Calculated properties

When Pb on Cd's site in zinc-blende CdTe (F-43m) (charge 0) is calculated with r2SCAN meta-GGA (remark: such values missed their lab check, which had only other elements), the Te 3d binding-energy shift from the defect-free crystal in the initial-state approximation (average of 4 atoms 3.1 Å from the defect center) is -0.15 eV, the Cd 3d binding-energy shift from the defect-free crystal in the initial-state approximation (average of 11 atoms 4.7 Å from the defect center) is 0.00 eV and the Te 3d binding-energy shift from the defect-free crystal in the initial-state approximation (average of 4 atoms 5.4 Å from the defect center) is 0.03 eV.